- ZnPS3 (space group P-1, no. 2), two-dimensional structure, 1 layer: HSE06+D3 (remark: doubtful) electron effective mass 0.58 electron masses